Simulation summary

According to PBEsol, SnSi11 [C222, orthorhombic] (-1.5% (001) biaxial strain) (remark: doubtful) has an energy relative to the unstrained structure of 5.278 meV per atom.
According to HSE06, a sheet of ScSbSeTe2 (remark: doubtful) has an E_vac − E_CBM of 4.94 eV.